First-principles data

Calculations on the reaction phenol → C6H5O* + H* (by C-H scission) on bare W(110) (1.13 nm² cell) with r²SCAN+rVV10 yield a d_TS(C–H) of the bond cleaved in the reaction of 1.66 Å and a lower bound for the imaginary normal-mode frequency of the first-order saddle point of 1153 cm^-1.

Calculations on the reaction aniline → C6H6N* + H* (by C-H scission) on pristine Mo(110) (1.12 nm² cell) with r²SCAN+rVV10 yield a d_TS(C–H) of the bond cleaved in the reaction of 1.66 Å and a lower bound for the imaginary normal-mode frequency of the first-order saddle point of 1137 cm^-1.